HISS gives substitutional magnesium (Mg_Ga) with additional hydrogen near the a-SiO2/a-InGaZnO4 heterointerface (distance from interface 1 into the amorphous InGaZnO4: 2.7 Å) (remark: one site in one model; a metastable level in HSE06; involves a charge at which the stack's own anions bond to each other; the same calculation in HSE06 missed its lab check) a thermodynamic charge-state transition energy (+2/+1) measured from the valence band top of amorphous InGaZnO4 of 1.57 eV.

TASK predicts that substitutional nitrogen (N_O) with additional hydrogen near the a-Al2O3/a-InGaZnO4 heterointerface (distance from interface 2 into the amorphous InGaZnO4: 0.6 Å) (remark: one site in one model; one charge is only metastable; the glass itself may hold the carrier; the passivant doesn't stay bonded at the defect; includes a wider rearrangement of the stack; an unsure charge correction; the same calculation in HSE06 missed its lab check) has a thermodynamic charge-state transition energy (+3/+2) measured from the valence band top of amorphous InGaZnO4 of -0.14 eV.